First-principles data

| Compound | Symmetry | Theory | Result |
|---|---|---|---|
| (001) CsCaYTe$_3$ surface | P2$_1$/m | r2SCAN+rVV10 | semilocal ionisation energy 1.79 eV; semilocal electron affinity 0.18 eV |
| In$_2$Ge$_2$O$_7$ (indium germanate) | Fd$\bar{3}$m | r2SCAN+rVV10 | density 7.03 g/cm³; energy above competing phases -14 meV/atom; cohesive energy 4.92 eV/atom |